Simulation summary

Task: estimate the HSE06 result for Ti in an interstitial position (Ti_i) in indium gallium zinc oxide (ZnInGaO4) (R3m, no. 160) (remark: a lower state may be missing; less sure for a partly filled d or f shell; the host's gap may be too narrow; the guest may have taken a host atom's site; this method missed its lab check).
Answer: transition level ε(+4/+3) measured down from the CBM 0.56 eV